Computed values

1. ZrCuSiAs-type AsLaOZn in P4/nmm: HSE06 average volume per atom 19.1 A^3/atom
2. CdMg<sub>3</sub>S<sub>4</sub> in P-43m: r2SCANh calculated smallest direct gap 3.90 eV, calculated SOC-corrected band gap 3.87 eV, volumetric mass density 2.80 g/cc, energy above the convex hull of competing phases 25 meV/atom
3. Cu17SiP9 in I-4m2: r²SCAN B<sub>0</sub> 123 GPa
4. t-aluminum trifluoride: HSE06 calculated smallest direct gap 10.03 eV [measured: AlF3 (R-3c): band gap 11.0 eV (approximate value)]
5. Cu<sub>2</sub>Ni<sub>3</sub>Pt<sub>13</sub> in P-31m: r²SCAN net spin moment 0.18 μB per atom
6. LaNiGa in P4/nmm: PBEsol G-modulus 10 GPa, Young modulus 29 GPa
7. B<sub>3</sub>InNb<sub>2</sub> in Cmmm: r²SCAN average volume per atom 12.7 A^3/atom
8. Cu<sub>2</sub>O<sub>4</sub>SiSr in I-42m: r²SCAN formation energy per atom -2.06 eV per atom
9. rock-salt ZrN in Fm-3m: r²SCAN G-modulus 157 GPa, Young modulus 392 GPa [measured: shear modulus 159 GPa (NaCl type), Young's modulus 510 GPa (fcc)]
10. GaNbSi2N4 in P-6m2: r²SCAN formation energy per atom -0.98 eV per atom
11. LaO<sub>14</sub>Ta<sub>5</sub> in Pmma: r²SCAN G-modulus 86 GPa, Young modulus 229 GPa
12. CuFeGa<sub>2</sub> in Fm-3m: r²SCAN formation energy per atom 0.00 eV per atom
13. TaW<sub>3</sub> in Fm-3m: r²SCAN formation energy per atom -0.09 eV per atom
14. Ag<sub>3</sub>O<sub>7</sub>Si<sub>2</sub>Y in P6<sub>3</sub>/m: DD-r2SCANH with spin-orbit coupling calculated band-gap energy 4.17 eV
15. Ca<sub>2</sub>O<sub>5</sub>SiSr in P2<sub>1</sub>/c, (102)-oriented surface: r²SCAN (remark: on (102), C next to Ca and Sr, H to Ca, O and Sr) r2SCAN activation energy for dissociation of adsorbed CH<sub>4</sub> 0.86 eV, DFT-r2SCAN reaction barrier for CH<sub>4</sub> dissociation starting from the free molecule and clean surface 0.62 eV, r2SCAN transition-state energy for CH<sub>4</sub> dissociation 0.62 eV
16. Ga<sub>4</sub>P<sub>10</sub>Si<sub>9</sub>Te<sub>3</sub> in Pm-3: r2SCAN+rVV10 formation energy per atom -0.19 eV per atom
17. Ba2IrSi3 in P6/mmm: r²SCAN average volume per atom 25.5 A^3/atom
18. BiGa<sub>3</sub>Ni<sub>3</sub> in P-3m1: r²SCAN net spin moment 0.00 μB per atom
19. C<sub>2</sub>LuRe in P6<sub>3</sub>/mmc: r²SCAN G-modulus 181 GPa, Young modulus 444 GPa
20. La<sub>3</sub>Sc<sub>2</sub>Ga<sub>3</sub>O<sub>12</sub> garnet: r²SCAN average volume per atom 13.3 A^3/atom
21. Mo<sub>2</sub>O<sub>7</sub>Zn in P2<sub>1</sub>/c, neutral V<sub>O</sub> center, under oxygen-rich conditions: r²SCAN formation enthalpy 3.76 eV
22. ilmenite sodium niobium oxide: PBEsol G-modulus 40 GPa, Young modulus 103 GPa
23. C<sub>6</sub>Nb<sub>9</sub>Sb<sub>2</sub> in P-31m: r²SCAN average volume per atom 14.8 A^3/atom
24. Al<sub>9</sub>Co<sub>2</sub> in P2<sub>1</sub>/c: r²SCAN volumetric mass density 3.71 g/cc, energy above the convex hull of competing phases -17 meV/atom, atomisation energy per atom 4.08 eV per atom, DOS at the Fermi level 0.23 per eV per atom [measured: density 3.67 g/cm³ (monoclinic), cohesive energy 3.88 eV per atom (derived from measured elemental cohesive energies and formation heat)]
25. N<sub>4</sub>Sr<sub>3</sub>W in Pmn2<sub>1</sub>, (010)-oriented surface, atoms: as cut: r2SCAN+rVV10 semilocal ionization energy 2.96 eV, EA (semi-local DFT) 0.54 eV
26. Al<sub>8</sub>HgIr<sub>9</sub> in P4/nmm: r²SCAN volumetric mass density 14.25 g/cc, energy above the convex hull of competing phases 38 meV/atom, atomisation energy per atom 6.06 eV per atom, DOS at the Fermi level 0.19 per eV per atom
27. kyawthuite (bismuth antimonate): DD-RSH-CAM with spin-orbit coupling calculated lowest direct band-to-band transition energy minus band gap in DD-RSH-CAM 0.34 eV
28. Al<sub>6</sub>Co<sub>3</sub>ScSi<sub>2</sub> in P6/mmm, (10-11)-oriented surface: r²SCAN surface energy γ 1.03 J/m^2
29. CdCu<sub>2</sub>GeO<sub>4</sub> in P2/c: HSE06 calculated band-gap energy 1.59 eV
30. Ga<sub>4</sub>KLa<sub>3</sub> in Pmmn: r2SCAN+rVV10 net spin moment 0.00 μB per atom
31. Cu<sub>2</sub>GaInS<sub>4</sub> in I-42m: r²SCAN hydrogenic donor binding energy 16.3 meV, a<sub>B</sub>* of a hydrogen-like donor 41.2 angstrom, total (electronic + ionic) dielectric constant ε<sub>0</sub> for screening of a point charge 10.7
32. Al<sub>4</sub>MnNi<sub>3</sub> in P4/mmm, (111)-oriented surface: r²SCAN surface energy γ 1.89 J/m^2